Formula & Space group & System & Method & Result \\
\hline
monoclinic ZrO$_{2}$ & - & nearest-neighbor $\mathrm{N_{O}}$–$\mathrm{N_{O}}$ pair, charge +1, spin 1/2, on the O site with 3 Zr at a mean 2.09 Å and the O site with 3 Zr at a mean 2.09 Å, about C1 symmetry & PBEsol on HSE06 geometries & total net spin on nitrogen atoms 0.77 electrons; total net spin on oxygen atoms 0.11 electrons; total net spin on zirconium atoms 0.12 electrons \\
α-quartz SiO2 & P3221 & N on O's site next to interstitial Na, charge +1, spin 1/2, about C1 symmetry & r2SCAN on HSE06 geometries & total net spin on nitrogen atoms 0.86 electrons; total net spin on sodium atoms 0.00 electrons; total net spin on oxygen atoms 0.14 electrons; total net spin on silicon atoms 0.00 electrons \\
β-Si$_{3}$N$_{4}$ & - & $\mathrm{Rh_{i}}$ defect, charge +1, spin 1, about S6 symmetry & r2SCAN on HSE06 geometries & total net spin on nitrogen atoms 0.40 electrons; total net spin on rhodium atoms 1.60 electrons; total net spin on silicon atoms 0.00 electrons \\